Within DD-PBE0 on HSE06 geometries, Pd_Al in wurtzite AlN (charge -1, spin 1, about Cs symmetry, nucleus: Al with 4 N at 1.84 to 1.90 Å, 3.17 Å from the atom with the most spin, mean of 2 alike) is found to have a ²⁷Al nuclear quadrupole coupling constant (NQCC) of -4.79 MHz and an integrated spin magnetization in the atom's Voronoi volume of 0.004 electrons.
Within r2SCAN on HSE06 geometries, Ir_Al in alpha-Al2O3 (space group R-3c) (charge -3, spin 1/2, about C1 symmetry, nucleus: Al with 3 O at 1.79 to 1.81 Å, 2.34 Å from the atom with the most spin) (remark: this charge is never the stable one; the sign means little, as η is near 1) is found to have a ²⁷Al nuclear quadrupole coupling constant (NQCC) of 4.19 MHz.